1. LiZr3 intermetallic (space group Cmcm): PBEsol lowest zone-center optical phonon frequency (negative if imaginary) 46.30 cm⁻¹, electron-phonon coupling parameter 0.851, mean free path of electrons at 300 K 1.704 nm
2. YScIn2N4 (yttrium scandium indium nitride) (space group I4/mmm): PET-OMat-S+D3(BJ) (machine-learned potential) C44 111.7 GPa, Poisson's ratio (Voigt–Reuss–Hill average) 0.232, isotropic aggregate VP 6.829 km s⁻¹, polycrystalline transverse sound velocity 4.036 km s⁻¹, Debye temperature from elastic constants 568.3 K
3. MoP2 (molybdenum phosphide) (space group Cmc2_1), -1% [100] uniaxial strain: LDA electronic DOS in a window of about ±0.2 eV centered on the Fermi energy 0.170 states/eV per atom
4. CaRu2Al3 (space group P4/mmm): r2SCAN lowest zone-center optical phonon frequency (negative if imaginary) 99.86 cm⁻¹
5. NiBaPF (space group P4/nmm), under biaxial strain of -1.6% in the (001) plane: LDA electronic DOS in a window of about ±0.2 eV centered on the Fermi energy 0.435 states/eV per atom
6. MoCo5 intermetallic (space group P-62m): optB88-vdW V/N 11 A^3/atom
7. L12 AgPt3 (space group Pm-3m), under biaxial strain of +1.6% in the (001) plane: WC calculated E_gap 0.0 eV
8. ThSi2-type YSi2 (space group I41/amd), -1.5% uniaxial strain along [100]: HISS calculated E_gap 0.0 eV [lab value: unstrained YSi2 (phase not stated): band gap = 0 eV (metallic, no gap)]
9. InGa4Al3P8 (indium gallium aluminum phosphide) (space group R3m): r2SCANh+SOC calculated lowest direct band-gap energy E_dir 2.139 eV
10. Ir2Co4AlGa5 (space group I4/mmm): HSE03 calculated E_gap 0.0 eV
11. Zn3CdSeTe3 (space group Amm2): r2SCAN+D4 average electron effective mass 0.12 m_e
12. SnThK2Se3S (space group Pm): PET-MAD-S 1.6+D3(BJ) (machine-learned potential) formation energy from the elements -1.6 eV per atom